{"compound": "bare Mo(110)", "system": "Ga atom (bonded to 3 C, and to 3 Mo of the surface) of intact adsorbed GaEt3, coverage 0.89 per nm²", "method": "r²SCAN on r²SCAN+rVV10 geometries", "remark": "at best metastable, as a reacted form is lower", "Bader charge of Ga (ground state) [e]": 0.80, "Bader charge of Ga (with the core hole, counting its charge) [e]": 0.83, "adsorbate's gain of Bader electrons with the core hole (which overstates the charge transfer)": 0.83}
{"compound": "the Σ29 (520)[001] symmetric tilt grain boundary in fcc Rh", "method": "RPBE", "remark": "the same calculation in r2SCAN missed its lab check", "grain boundary energy [J/m²]": 1.461}
{"compound": "non-crystalline Si₃N₄ with 4.3 surface NH₂ and 4.3 surface NH per square nanometer", "system": "reaction [C5H7O2]* + Mo(cht)(CO)3 → [C5H7O2]Mo(cht)(CO)2* + CO (Mo(cht)(CO)3 = tricarbonyl(cycloheptatriene)molybdenum) at a full inhibitor layer of acetylacetone (enol) (bound by Hacac + NH2* → C5H7O2* + NH3; 3.4 per nm²), 1.16 nm² surface unit cell, gas-phase pressure of 10 Pa", "method": "transition-state theory on optB88-vdW//r²SCAN+rVV10", "remark": "not checked against measurements; its edge-sharing tetrahedra may be unusually reactive; one patch of a glass that a learned potential made; the slab has a lower form; with estimated vibrations", "log10 of the rate constant of desorption of the gaseous product in s⁻¹ (250 °C)": 12.4}
{"compound": "Ni-doped m-Hf₀.₅Zr₀.₅O₂ (P21/c), 6.25 cat% Ni, with 3.12% compensating O vacancies", "system": "0 GPa, Hf₁₅Zr₁₅Ni₂O₆₂ quasirandom supercell, single configuration", "method": "LDA", "remark": "not checked against measurements; the gap is narrow, which makes responses unsure", "mean optical permittivity": 5.35}
{"compound": "perovskite CaHfO3", "system": "(110) film at +2% biaxial strain, space group Pnma", "method": "r²SCAN+rVV10", "remark": "not checked against measurements", "share of O in the valence band edge": 0.94, "share of Hf in the valence band edge": 0.05, "share of Hf in the conduction band edge": 0.84, "share of Ca in the conduction band edge": 0.08, "share of O in the conduction band edge": 0.08}
{"compound": "gaseous SiH(NMe2)", "system": "name: (dimethylamido)hydridosilicon", "method": "binary-encounter-Bethe (BEB) theory on Hartree-Fock orbitals with an ωB97M-V threshold", "remark": "not checked against measurements", "total electron-impact ionization cross section at 70 eV [Å²]": 11.6, "total electron-impact ionization cross section at 100 eV [Å²]": 11.0, "total electron-impact ionization cross section at 200 eV [Å²]": 8.52, "total electron-impact ionization cross section at 500 eV [Å²]": 4.90, "total electron-impact ionization cross section at 1000 eV [Å²]": 2.94}
{"compound": "gas-phase reaction SnCl4 + NH3 → SnCl3(NH2) + HCl", "method": "ωB97M-V//PBE0-D3(BJ)", "remark": "not checked against measurements; the saddle lies below the separated products; the barrier from the reactants' complex may be much higher", "activation enthalpy at 298 K (one step, from separated reactants) [kJ/mol]": 61.3, "Gibbs energy of activation at 298 K and 1 bar (one step, from separated reactants) [kJ/mol]": 101, "Gibbs energy of activation at 500 K and 1 bar (one step, from separated reactants) [kJ/mol]": 129, "Gibbs energy of activation at 700 K and 1 bar (one step, from separated reactants) [kJ/mol]": 157}
{"compound": "gas-phase dissociation SnF4(NMe3) → SnF3(NMe3) + F", "method": "B2GP-PLYP-D3(BJ)//ωB97X-D3(BJ)", "remark": "not checked against measurements", "bond dissociation energy at 0 K [eV]": 4.78}
{"compound": "V-substituted 2H-MoS₂ (P63/mmc, 4.17% of Mo replaced, N_V = 7.7×10²⁰ cm⁻³)", "system": "bulk layered material, ordered neutral dopants, lattice constants fixed at pristine r2SCAN+rVV10 values, SOC neglected", "method": "HSE06 on r²SCAN+rVV10 geometries", "remark": "this method missed its lab check", "calculated change in the band gap on doping (between the host-like band edges) [eV]": -0.114}
{"compound": "gaseous InFBr", "system": "name: bromofluoroindium", "method": "ωB97M-V//ωB97X-D3(BJ)", "In 5s share of the orbital emptied by vertical ionization [%]": 45, "Br 4p share of the orbital emptied by vertical ionization [%]": 25, "In 5p share of the orbital emptied by vertical ionization [%]": 14, "F 2p share of the orbital emptied by vertical ionization [%]": 10, "share of the orbital emptied by vertical ionization that lies outside the free atoms' occupied shells [%]": 6, "root-mean-square radius of the orbital emptied by vertical ionization [Å]": 2.0}
{"compound": "Ga-doped anatase TiO₂ with 4 Ga substituting for Ti and 2 oxygen vacancies per 8 formula units", "system": "energetically preferred among sampled configurations, mechanically free, P1 structure", "method": "r²SCAN+rVV10", "remark": "not checked against measurements; the anatase cell is probably only metastable; the anatase cell is partly reconstructed", "mean bond length of Ti [Å]": 1.922, "shortest bond of Ti [Å]": 1.708, "effective coordination number of Ti": 5.1, "largest displacement of Ti from its ideal site [Å]": 1.18, "mean bond length of Ga [Å]": 1.883, "shortest bond of Ga [Å]": 1.796}
{"compound": "amorphous HfO₂ surface bearing 6.7 OH groups per nm²", "system": "(cyclopentadienyl)tris(dimethylamido)hafnium adsorbed on a full inhibitor layer of butyl(dimethylamino)dimethylsilane (bound by SiMe2(nBu)(NMe2) + H* → SiC6H15* + C2H7N; 2.5 per nm²), surface cell area 1.19 nm²", "method": "HSE06-D3(BJ)//r²SCAN+rVV10", "remark": "not checked against measurements; one patch of a glass that a learned potential made", "molecular adsorption energy (negative if bound) [eV]": -0.82}
{"compound": "diamond cubic elemental silicon", "space_group": "#227", "system": "complex of substitutional Ge and substitutional S, charge +2, atom: S with 3 Si at 2.39 to 2.40 Å and 1 Ge at 2.59 Å, part of the defect", "method": "r²SCAN ΔSCF", "remark": "such values missed their lab check, which had only other elements; one k-point can split like atoms by about 0.3 eV; less sure, as charge may have moved towards the hole", "core-level S 2p binding-energy shift (relative to S on Si's site at charge 0) [eV]": 1.27, "final-state (screening) part of the S 2p shift (relative to S on Si's site at charge 0) [eV]": 0.11}
{"compound": "gas-phase reaction Hf(iBu)(NMe2)3 → HfH(NMe2)3 + Me2C=CH2", "method": "ωB97M(2)//PBE0-D3(BJ)", "remark": "not checked against measurements", "activation enthalpy at 298 K (one step) [kJ/mol]": 122.7}
{"compound": "CH₃C(CH₂)N* → CH₂C(CH₂)N* + H* on the Si-terminated NiSi₂(111) surface", "method": "harmonic transition-state theory on rev-vdW-DF2", "remark": "this method missed its lab check on barriers", "log10 of the forward rate constant in s⁻¹ (200 °C)": 3.3, "log10 of the forward rate constant in s⁻¹ (300 °C)": 4.9, "log10 of the forward rate constant in s⁻¹ (400 °C)": 6.0, "log10 of the backward rate constant in s⁻¹ (300 °C, per site at unit coverages)": 4.8}
{"compound": "amorphous TiO₂ surface bearing 4.1 OH groups per nm²", "system": "reaction O-H* + HfCl4 → O-HfCl3* + HCl at a full inhibitor layer of butylphosphonic acid (bound by BuPO3H2 + OH* → PC4H10O3* + H2O; 3.4 per nm²), surface cell area 1.46 nm²", "method": "optB88-vdW//r²SCAN+rVV10", "remark": "not checked against measurements; a surface atom is drawn up, over an unknown barrier; one patch of a glass that a learned potential made; other bonds change too", "reaction energy (from the separated reactants to the separated products) [eV]": 0.86}
{"compound": "wurtzite AlN with La on 16.7% of the cation sites", "system": "(0001) film at -3% biaxial strain, one quasi-random Al40La8N48 cell", "method": "r²SCAN+rVV10", "remark": "not checked against measurements", "static permittivity perpendicular to c (at fixed strain)": 10.90, "static permittivity along c (at fixed strain)": 13.02}
{"compound": "isolated neutral Fe–Re atom pair", "system": "lowest state found, head-on (180° c.m. scattering), c.m. energies", "method": "scalar-relativistic LDA", "remark": "not checked against measurements; lacks spin-orbit coupling, which matters here", "distance of closest approach (at 1 eV) [Å]": 1.527, "distance of closest approach (at 3 eV) [Å]": 1.483, "distance of closest approach (at 10 eV) [Å]": 1.382, "distance of closest approach (at 30 eV) [Å]": 1.239, "distance of closest approach (at 100 eV) [Å]": 1.039}
{"compound": "oxygen vacancy in amorphous In–Zn–O (In:Zn = 1:2)", "system": "independent structural model 6 with 156 atoms", "method": "r²SCAN + transition-state theory", "remark": "a learned potential made the glass; not checked against measurements", "log10 of the defect's diffusivity in cm²/s (charge +2, at 100 °C)": -16.7, "log10 of the defect's diffusivity in cm²/s (charge +2, at 200 °C)": -13.6, "log10 of the defect's diffusivity in cm²/s (charge +2, at 300 °C)": -11.6, "log10 of the defect's diffusivity in cm²/s (charge +2, at 400 °C)": -10.3}
{"compound": "amorphous oxide of In and Ga in the atomic ratio 1:5", "system": "O atom (bonded to 2 In and 2 Ga at 1.84 to 2.64 Å), pristine structure from quench run 2", "method": "r2SCAN", "remark": "such values missed their lab check; a learned potential made the glass; the sign means little, as η is near 1", "quadrupole coupling C_Q of ¹⁷O [MHz]": -2.91, "field-gradient asymmetry η": 0.93}
{"compound": "Ti₂AlC MAX phase", "method": "r2SCAN", "remark": "not checked against measurements", "ballistic conductance per area (across the (0001) plane) [×10¹⁵ S/m²]": 0.182, "ballistic conductance per area (across the (10-10) plane) [×10¹⁵ S/m²]": 0.542, "ballistic conductance per area (across the (11-20) plane) [×10¹⁵ S/m²]": 0.520, "ballistic conductance per area (across the (10-11) plane) [×10¹⁵ S/m²]": 0.538, "ballistic conductance per area (mean over all planes) [×10¹⁵ S/m²]": 0.453}
{"compound": "interfacial Si dangling bond (O₂Si back-bonds) at the Si(110)/SiO₂ interface", "system": "1.4 Å into the amorphous SiO2 from interface 1, total charge 0, reaction: Si-H + H2O → Si-OH + H2", "method": "HISS", "remark": "one path at one site in one model; the products have a lower arrangement; not checked against measurements", "energy of the final state relative to the neutral passivated site alone and H2O in the gas [eV]": -0.39}
{"compound": "aqueous conversion of [Zr(OH)3(H2O)3]⁺ (octahedral, singlet) to [Zr(OH)3(H2O)4]⁺ (pentagonal bipyramidal, singlet)", "system": "H₂O(l) used to balance the equation", "method": "ωB97M-V/SMD//B3LYP-D4 with 12 explicit outer waters and a learned potential's vibrations", "remark": "not checked against measurements; unsure by about 10 kJ/mol", "standard Gibbs energy change at 25 °C [kJ/mol]": 7.0}
{"compound": "tetragonal Pd₅HgP", "space_group": "#123", "system": "after r2SCAN structural relaxation", "method": "r²SCAN + Boltzmann transport with a constant mean free path", "remark": "this method missed its lab check; the mean Hall coefficient's sign depends on the scattering that is assumed", "ordinary weak-field Hall coefficient at 295 K (negative if electron-like) (field along a) [×10⁻¹⁰ m³/C]": 1.59, "ordinary weak-field Hall coefficient at 295 K (negative if electron-like) (field along c) [×10⁻¹⁰ m³/C]": 1.10, "ordinary weak-field Hall coefficient at 295 K (negative if electron-like) (averaged over directions) [×10⁻¹⁰ m³/C]": 1.43}